compound	symmetry	case	method	remark	isotropic component of the aluminum-27 hyperfine interaction [MHz]	b(²⁷Al) = (A_∥ − A_iso)/2 [MHz]
alpha-Al2O3	R-3c	C on Al's site next to Zr on Al's site, charge -1, spin 1/2, about C1 symmetry, nucleus: Al with 6 O at 1.81 to 2.04 Å, 3.13 Å from the atom with the most spin	r²SCAN on HSE06 geometries	this charge is never the stable one; the isotropic part lacks core polarization	18.5	1.74
AlN	-	gallium replacing aluminum adjacent to carbon replacing nitrogen (Ga_{Al}–C_{N}), charge 0, spin 1/2, about C1 symmetry, nucleus: Al with 3 N at 1.87 to 1.92 Å and 1 C at 1.95 Å, 1.95 Å from the atom with the most spin	DD-PBE0 on HSE06 geometries	the isotropic part lacks core polarization	-2.05	6.93